Calculated properties

Task: estimate the r²SCAN result for trigonal CeY2N3 [#164].
Answer: plasma energy 2.51 eV, √⟨v_F²⟩ 3.46 ×10⁵ m/s, resistivity–mean free path product (ρλ) 33.8 ×10⁻¹⁶ Ω m², ħω_p,min 2.41 eV, Drude plasma energy (maximum over directions) 2.56 eV and resistivity × MFP along the best axis 30.6 ×10⁻¹⁶ Ω m²

Task: estimate the r2SCAN+U result for monoclinic titanium(III) metaphosphate (TiP3O9) [#9].
Answer: CB effective mass m_e* at 11° from the a* direction 7.3 mₑ, electron effective mass along a direction 11° from [001] 18 mₑ and electron effective mass along the b axis 41 mₑ

Q: What does r²SCAN give for tetragonal La3YAl4 [#123]?
A: The volume per atom is 27 Å³ per atom.

Q: What does r²SCAN give for triclinic Na6(AsF6)F6 [#2]?
A: The average Na Bader charge is 0.90 e, the average As Bader charge is 3.27 e and the average F Bader charge is -0.72 e.